DFT results

compound	space group	system	method	remark	result
low-cristobalite SiO2(101) (single-silanol coverage: 4.9 nm⁻²)	-	band of the symmetric N-C stretch of CH2 bonded to C and N (mixed with the rock of CH3 bonded to C; C-C stretch of CH3 bonded to C; one mode per cell) at the reacting site after the step O-H* + Hf(NEt2)4 → O-Hf(NEt2)3* + HNEt2, lateral cell size 1.6 nm²	rev-vdW-DF2	such values missed their lab check in r2SCAN+rVV10; the product may have lower forms	harmonic wavenumber 834 cm-1
nitrogen adatom on iridium (110)	-	-	r2SCAN+rVV10	this method missed its lab check on barriers; the program warned about an electronic state; the slab's magnetism may be an artefact	hopping diffusion barrier in the easiest direction 1.082 eV; hopping diffusion barrier in the second easiest direction 1.262 eV
clean Ni(111)	-	ordered monolayer of the amine C4H11N (R-NH2 → RNH2*, R = butyl), packing density 3.85 molecules/nm², 1 per supercell	BEEF-vdW on rev-vdW-DF2 geometries	not checked against measurements; uncertain by about 0.2 μB	change in the ferromagnetic slab's spin moment on coating -0.2 μB per molecule
otherwise clean GaP(110)	-	reaction C2H5* → C2H5(g) (desorption of a radical) at a surface Ga atom, a neighbouring P bears nothing, 1.25 nm² cell	r2SCAN+rVV10	-	length of the Ga-C bond before it breaks 1.97 Å
Si-Si bond oxidation by H2O2 in water (silicon cluster model SiH2(SiH3)-SiH3)	-	1 extra explicit H2O, 1 M etchant, multistep oxidation	LC-ωPBE-D3(BJ)/SMD//B3LYP-D4	this method missed its lab check	Gibbs energy of the reactant complex relative to the separated reactants (25 °C) 27.4 kJ/mol; Gibbs energy of the first transition state relative to the separated reactants (Si-O forms, 25 °C) 144.4 kJ/mol; Gibbs energy of the intermediate relative to the separated reactants (with the bond whole, 25 °C) 139.6 kJ/mol; Gibbs energy of the second transition state relative to the separated reactants (Si-O forms, Si-Si breaks and O-O breaks, 25 °C) 150.7 kJ/mol; Gibbs energy of the product complex relative to the separated reactants (25 °C) -454.3 kJ/mol
Cr solute at the Σ13 (31-40)/[0001] symmetrical tilt grain boundary of hcp Ru	-	solute coverage of one atom per 0.83 nm²	r2SCAN meta-GGA	not checked against measurements; the host has moments that may be an artifact	free-surface segregation energy from a substitutional site in bulk Ru (negative if bound) (solute at its most stable site on either fracture surface) -0.65 eV
otherwise H-covered Ge(110)	-	reaction F* + H* → HF(g) (recombinative desorption) at two top atoms that face each other across a trough (Ge-F and Ge-H), 1.36 nm² cell	r2SCAN+rVV10	this method missed its lab check on barriers; no saddle was found	activation barrier 2.09 eV
ordered Hf0.5Zr0.5O2	Pc, No. 7	nearest-neighbor Sc_Hf–Ta_Hf pair, polar orthorhombic phase, Hf and Zr in alternate (001) planes, charge -1, spin 1/2, about C1 symmetry, nucleus: Sc with 7 O at 2.07 to 2.39 Å, part of the defect, 3.52 Å from the atom with the most spin	DD-PBE0 on HSE06 geometries	-	net spin on the atom (in its Voronoi cell) 0.001 electrons
bare Al(111)	-	Ti atom (in Cl3Ti; bonded to 3 Cl, and to 4 Al of the surface) of the adsorbed product of the step TiCl4 → TiCl3* + Cl*, coverage 0.91 per nm²	RPBE ΔSCF on r2SCAN+rVV10 geometries	not checked against measurements; the product may have lower forms; less sure for a transition metal in a compound	core-level Ti 2p3/2 binding-energy shift (relative to Ti bonded to 4 Cl in gaseous TiCl4, after adding the adsorbate-free surface's work function) -6.41 eV
ZrO2 in the tetragonal P42/nmc phase with 1.56% anion-site C substitution and compensating vacancies on 1.56% of the O sites	-	variable-cell relaxation to zero stress, Zr32CO62 supercell	r2SCAN+rVV10	-	effective coordination number of Zr 6.7; mean bond length of Zr 2.160 Å; effective coordination number of O 3.4; mean bond length of O 2.160 Å; effective coordination number of C 4.0; mean bond length of C 2.161 Å
H-covered Si(110) with one adatom bound to each topmost Si	-	etch step (*Si)(*SiH)2Si(NH2) + H2O(g) → (*Si)(*SiH)Si(NH2)(OH) + *SiH2 (H2O breaking the Si-Si chain bond), periodic slab with a lateral area of 1.25 nm²	r2SCAN+rVV10	not checked against measurements	adsorption energy before reaction (negative if bound) -0.30 eV; reaction energy (from the separated reactants to the product) 0.32 eV; reaction energy (from the separated reactants to the product, at the best site found) 0.27 eV
GaAs(110) surface without adsorbates	-	reaction H2O → OH* + H* (dissociative adsorption), 1.35 nm² slab cell	RPBE//r2SCAN+rVV10	r2SCAN+rVV10 missed its lab check on barriers	activation barrier (from the adsorbed state) 1.43 eV; transition-state energy (relative to the separated reactants) 1.01 eV; reverse barrier 0.55 eV